compound	case	functional	remark	result
Ru(0001) with adsorbed Ru(CH₃)Cl₃	-	r2SCAN+rVV10//rev-vdW-DF2	the same calculation in rev-vdW-DF2 missed its lab check	E_form using solid Ru and CH₄, HCl and H₂ gases as references -3.20 eV
Mo(cyclo[CCHCHCHCH]) on the Mo(111) surface	-	r2SCAN+rVV10//rev-vdW-DF2	the same calculation in rev-vdW-DF2 missed its lab check	formation energy, ΔE_form, using solid Mo, CH₄ gas and H₂ gas as references 4.67 eV
interstitial H in amorphous InGaZnO4 (cooled at 3 K/ps)	mean over 4 sites with 1 In + 1 Ga around the site, Fermi level at the conduction band minimum, against ½H2	hybrid DFT (HSE06)	a learned potential made the glass; not checked against measurements	E_f (q = -1, hydride only at q = -1) 1.04 eV
atomic O adsorbed on Rh(111) precovered with 6.0 CH3C per nm²	1.01 nm² cell	RPBE//rev-vdW-DF2	the same calculation in rev-vdW-DF2 missed its lab check on clean surfaces	formation energy referenced to gas-phase H₂O and H₂ 0.97 eV; change in adsorption energy relative to the clean surface (positive = weaker binding) 0.36 eV